Simulation summary

AuCo₃N in Pm3̄m was studied in r2SCAN meta-GGA, where its calculated band gap equals 0.00 eV.